First-principles data

SrP3N6H (P21/c, #14) by DFT (r2SCAN) -> electron density of states mass 1.5 m_e, effective density of conduction states at 300 K 4.5e+19 per cm³, distance to the next conduction band 0.00 eV, hole mass 5.1 m_e, hole density of states mass 9.3 m_e, effective density of valence states at 300 K 7.1e+20 per cm³
Sr3Cu3(PO4)4 (C2/c) by DFT (r2SCAN) -> volume 13 Å³/atom
K2MnCl6 (Fm-3m) by r2SCAN+U -> bulk modulus 17 GPa
Sc4Pd15Sn (P4/mmm, #123) by DFT (r2SCAN) -> nearest neighbours (Sc–Pd) 2.80 Å, nearest neighbours (Pd–Pd) 2.81 Å, nearest neighbours (Pd–Sn) 2.82 Å
Y4InC2Bi (P-6m2, #187) by DFT (r2SCAN) -> field gradient Vzz (Bi) -84.0 ×10²¹ V/m², field gradient's asymmetry (Bi) 0.00, quadrupole coupling size (Bi) 857 MHz, highest NQR line (Bi) 143 MHz
CuMg2IrO6 (P21/c, #14) by DFT (r2SCAN) -> elastic constant (C46) -11.0 GPa
Sr2LaSe3 (C2/m, #12) by r2SCAN+rVV10 -> daylight through a 10 nm film 90 %, width of hyperbolic range 0.00 eV, mean interband ε2 from 800 to 2500 nm 0.76
RbAgTeCl6 (P312, #149) by r2SCAN+rVV10 -> electron density of states mass 3.1 m_e, effective density of conduction states at 300 K 1.3e+20 per cm³, distance to the next conduction band 0.15 eV, hole mass 15 m_e, hole density of states mass 15 m_e, effective density of valence states at 300 K 1.5e+21 per cm³
Ti3Pd3GeSi2 (P-62m) by DFT (r2SCAN) -> resistivity times mean free path along worst axis 46.3 ×10⁻¹⁶ Ω m²
TmPaSe4 (C2/m, #12) by r2SCAN+rVV10 -> volume 30 Å³/atom
Ti6IrTe2 (P-62m, #189) by DFT (r2SCAN) -> mean Bader basin volume (Ti) 12.5 Å³, mean Bader basin volume (Ir) 28.2 Å³, mean Bader basin volume (Te) 29.2 Å³
WPd4Au (Pmmm, #47) by DFT (r2SCAN) -> volume 15 Å³/atom